HSE06 hybrid DFT run on CrAs2 (chromium diarsenide) (Pnn2, No. 34), P = 10 GPa finished: highest spin moment of any atom = 2.808 μB